Calculated properties

At the DFT-LDA level, YScGa2N4 (I-4m2) shows a cell volume per atom of 11 Å³/atom.